Computed values

When triclinic Mo4Sc4B3C3 (P-1) is calculated with OFR2 (remark: doubtful: it includes the strain energy of another functional's geometry), the formation energy referenced to the C2/m phases of Sc2Mo2C3 and Sc2Mo2B3 is 9.762 meV per atom.